Calculations on the gas-phase ion-pair formation e⁻ + SiH2(NMe2)2 → SiH2(NMe2)⁻ + NMe2⁺ (rearranged) + e⁻ with PBE0-D3(BJ)//ωB97X-D3(BJ) (remark: not checked against measurements) yield a thermodynamic threshold (T = 0 K) of 8.63 eV.
With CCSD(T)//ωB97X-D3(BJ), we obtain for the gas-phase ion-pair formation e⁻ + InF3(NHMe2) → InF2(NHMe2)⁺ + F⁻ + e⁻ (remark: not checked against measurements) a thermodynamic threshold (T = 0 K) of 8.79 eV.